Calculated properties

a-GaZnO (Ga:Zn = 1:5), Zn atom (neighbours O at 1.92, 1.95 and 1.96 Å; H at 1.57 Å; nearest metal Zn at 2.93 Å; 1.57 Å from the defect) at interstitial H (charge -1; as H on metal; nearest metals Zn at 1.6 Å, Zn at 1.7 Å, Zn at 2.8 Å, Zn at 3.1 Å and Zn at 3.2 Å) by r2SCAN ΔSCF (remark: not checked against measurements; a learned potential made the glass; usually not the lowest form at this charge; includes a lasting rearrangement of the glass; without the cell's charged background, about 0.2 eV higher per unit of positive charge) → Zn 2p BE shift vs. mean Zn BE of the defect-free film -0.36 eV
cubic zinc-blende AlN with 8.33% of the cations substituted by Li and 8.33% by V, zero pressure, one Al$_{40}$Li$_{4}$V$_{4}$N$_{48}$ SQS by PBEsol (remark: not checked against measurements; a structure has almost no gap, so the k-mesh may be too coarse; an electronic state is unsure) → energy relative to the wurtzite phase -7.6 meV per formula unit
SiMe4 adsorbed on amorphous Al2O3 with 7.2 F per nm², molecular adsorption, coverage 0.90 nm⁻² by r2SCAN+rVV10 (remark: one small patch, and a learned potential made the glass; the surface is metastable, as it has a lower form) → E$_{def}$,surf 0.14 eV, adsorbate contribution to the deformation energy 0.07 eV, interaction energy of the deformed adsorbate and surface -0.80 eV, nonlocal correlation contribution to the adsorption energy (dispersion) -0.28 eV
a-LaAlO$_{3}$, one H2 molecule by transition-state theory on PBE0-D3(BJ) on r2SCAN+rVV10 geometries (remark: not checked against measurements; a learned potential made the glass; for the intact gas, which may also react with the glass; uncertain by an order of magnitude or more; a real film may be far more permeable; in some cells the gas reacts beyond the saddle, or a lower path may be missing) → log₁₀[P/(mol m⁻¹ s⁻¹ Pa⁻¹)] for the dilute gas at 25 °C, 5-cell median -36.3, log₁₀[P/(mol m⁻¹ s⁻¹ Pa⁻¹)] for the dilute gas at 200 °C, 5-cell median -28.0, log₁₀[P/(mol m⁻¹ s⁻¹ Pa⁻¹)] for the dilute gas at 400 °C, 5-cell median -23.8
vacancy-compensated Sc-doped Pca2₁ HfO$_{2}$, Sc on 12.5% of cation sites and vacancies on 3.12% of O sites, (111) film, equibiaxial strain 0%, one SQS realization, cell contents Hf$_{28}$Sc$_{4}$O$_{62}$ by r2SCAN+rVV10 → mean polar displacement of the anions from their fluorite sites 0.242 Å
lone Pt ad-atom on Cu(110) by PBEsol (remark: the same calculation in r2SCAN+rVV10 missed its lab check on metal adatoms) → adsorption energy relative to the free atom (negative = bound) -6.038 eV
solution-phase Si-Si bond oxidation of SiH(SiH$_{3}$)$_{2}$-SiH$_{3}$ (Si cluster model, oxidizer: H$_{2}$O$_{2}$, solvent: water), 2 extra explicit H2O, [etchant] = 1 M, multistep oxidation pathway by ωB97M-V/C-PCM//B3LYP-D4 (remark: this method missed its lab check; the change with temperature is unreliable) → log10 of the per-bond transition state theory rate in s⁻¹ at 80 °C in 1 M etchant -9.3
the gas-phase dissociative electron attachment e⁻ + AlCl2(hmds) → AlCl(hmds)⁻ + Cl, hmds: bis(trimethylsilyl)amido by PBE0-D3(BJ)//ωB97X-D3(BJ) (remark: not checked against measurements) → thermodynamic energy threshold E$_{thr}$ at 0 K 3.29 eV